First-principles data

At the DFT-HSE06 level, HgHfSe2 in R-3m, rhombohedral (remark: relaxed again to a c axis 10% longer than its try's) shows a K_HSE06 of 14 GPa, a shear modulus calculated with the HSE06 hybrid functional of 10 GPa and a Young's modulus E from the HSE06 hybrid functional of 25 GPa.
According to DFT-HSE06, PbSb2O6-type SrSb2O6 in P-31m has a K_HSE06 of 102 GPa, a shear modulus calculated with the HSE06 hybrid functional of 51 GPa and a Young's modulus E from the HSE06 hybrid functional of 130 GPa.
According to DFT-HSE06, NaBa2IO6 in Fm-3m, cubic has a K_HSE06 of 84 GPa, a shear modulus calculated with the HSE06 hybrid functional of 51 GPa and a Young's modulus E from the HSE06 hybrid functional of 126 GPa.
According to DFT-HSE06, hexagonal yttrium oxide sulfide has a K_HSE06 of 126 GPa, a shear modulus calculated with the HSE06 hybrid functional of 71 GPa and a Young's modulus E from the HSE06 hybrid functional of 179 GPa.